Calculations on monolayer boron phosphide on a polar monolayer of α-In2Se3-type Ga2S3 (2×2 on √3×√3 cells, rotated by 30°, the polar layer strained to fit, the polar layer's dipole away from boron phosphide, which lies on its sixfold side) with r²SCAN+rVV10 (remark: not checked against measurements) yield a VBM relative to the vacuum level above, at K of the folded supercell Brillouin zone of -5.345 eV, a proportion of the valence-band-edge state localised in layer 1 from the bottom of 7 %, a proportion of the valence-band-edge state localised in layer 2 from the bottom of 93 %, a CBM energy vs. upper vacuum level (supercell Γ point) of -5.136 eV, a fraction of the CBM state localized on layer 1 from the bottom of 100 % and a fraction of the CBM state localized on layer 2 from the bottom of 0.00 %.
Calculations on B–N bond rupture of B(NH2)2–NHB(NH2)2, a boron nitride cluster model, by water-solvated H3PO4 (extra explicit waters: 3, etchant: 1 M, mechanism: associative) with ωB97M-V/SMD//B3LYP-D4 (remark: this method missed its lab check; probably overstates the barrier, as another protonated group would leave first) yield a ΔE‡_elec(gas) contribution to ΔG‡ (25 °C) of -48.3 kJ/mol, a continuum solvation contribution to the Gibbs energy of activation at 25 °C of 111.5 kJ/mol, a ΔZPE‡ at 25 °C of -13.0 kJ/mol, a thermal enthalpy term in the activation free energy at 25 °C of 1.0 kJ/mol and a −TΔ‡S (25 °C) of -1.9 kJ/mol.
With optB86b-vdW on r²SCAN geometries, we obtain for the Co_Al defect in OsAl [Pm-3m] (remark: not checked against measurements) a defect formation energy of dissolved Co, chemical potentials fixed by bulk Co and bulk Al of 1.58 eV.
With DFT-HSE06, we obtain for O_i near the a-HfO2/a-Al2O3 interface (interface 2, 0.1 Å into a-Al2O3, bonds to 1 Al + 2 Hf + 1 O (q = 0) and to 1 Al + 2 Hf (q = -2)) (remark: one site in one model; not converged with the cell's size; this method missed its lab check) a (0/-2) charge transition level above the a-HfO2 VBM of 1.69 eV, a trap depth below the conduction band of amorphous HfO2, 0/-2 transition of 3.86 eV, a (0/-2) charge transition level above the a-Al2O3 VBM of 1.45 eV and a trap depth below the conduction band of amorphous Al2O3, 0/-2 transition of 3.98 eV.
With optB88-vdW//rev-vdW-DF2, we obtain for the reaction Si2H6* → 2 SiH3* on Si-terminated Mo3Si(110) precovered with 3.0 CO per nm² (A = 1.35 nm²) (remark: the same calculation in rev-vdW-DF2 missed its lab check on clean surfaces' barriers; the clean surface's value is doubtful) a change in transition-state energy from the clean surface, with both energies relative to the gas of 0.01 eV.
Calculations on an ordered monolayer of the sulfonic acid C6H6O3S (R-SO3H → RSO3* + H*, R = phenyl, H* on a surface anion) on bare tetragonal SrTiO3(001), SrO-ended (1-molecule cell, 3.3 molecules/nm²) with r²SCAN+rVV10 on rev-vdW-DF2 geometries (remark: not checked against measurements) yield an average reaction energy per adsorbate (uncoated surface and gas as reference, negative = favourable) of -3.34 eV.
Calculations on gaseous YCl2(NEt2) (name: dichloro(diethylamido)yttrium) with G0W0@ωB97X-D3(BJ)//ωB97X-D3(BJ) (remark: not checked against measurements) yield an electron binding energy of occupied level 19, numbered downward from the highest with degenerate levels taken together of 23.6 eV, an electron binding energy of occupied level 20, numbered downward from the highest with degenerate levels taken together of 25.3 eV, an electron binding energy of occupied level 21, numbered downward from the highest with degenerate levels taken together of 27.4 eV and an electron binding energy of occupied level 22, numbered downward from the highest with degenerate levels taken together of 32.9 eV.
Calculations on the C_Si-Cr_i complex in Si (total magnetic moment 5 μB for q = +1 and 4 μB for q = 0, metastable configuration at q = 0) with DFT-HSE06 (remark: the pair isn't bound at some charges; a lower electronic state isn't ruled out; from an extrapolated curve; such barriers missed their lab check, and real ones can be far lower) yield a classical barrier to electron trapping by the defect in charge state +1, from configuration-coordinate curves of 0.01 eV and a classical barrier for hole capture at charge state 0 (configuration-coordinate diagram) of 1.70 eV.